Calculated properties

With ωB97X-D3(BJ), we obtain for gaseous V(NtBu)Br3 (name: tribromo(tert-butylimido)vanadium) a r(V-N) of 1.566 Å, a centre-to-ligand V–Br distance of 2.296 Å, a Br–V–Br valence angle of 113 degrees and a Br–V–N valence angle of 105 degrees.